Simulation summary

formula	symmetry	case	functional	remark	result
rock-salt TaC	Fm-3m	-3.6% biaxial strain in the (111) plane	LAK	-	density of states within about 0.2 eV of the Fermi level 0.279 states/eV per atom; mean Fermi velocity 10.61 10⁵ m/s; energy relative to the unstrained cell 66.14 meV/atom; mean in-plane stress, positive in tension -27.01 GPa
Au2 In1 Sn1	P4/mmm, no. 123	-	WC	-	density of states within about 0.2 eV of the Fermi level 0.397 states/eV per atom
Mn1 Ni1 Y1	Pmma, no. 51	-	DFT-HSE06	-	density of states within about 0.2 eV of the Fermi level 0.574 states/eV per atom
Ag4 Al1 Sc5	P4/mmm, no. 123	-	DFT-PBEsol	doubtful: the average over energy may be far from the value at the Fermi level itself, and can even change the other way	density of states within about 0.2 eV of the Fermi level 0.765 states/eV per atom